First-principles data

Crystal  System  Theory  Remark  BE of occupied level 20 (levels counted from the highest, degeneracies grouped) [eV]
gaseous Ga(CH2SiMe3)Cl2  name: dichloro(trimethylsilylmethyl)gallium  G0W0@ωB97X-D3(BJ)//ωB97X-D3(BJ)  not checked against measurements  27.2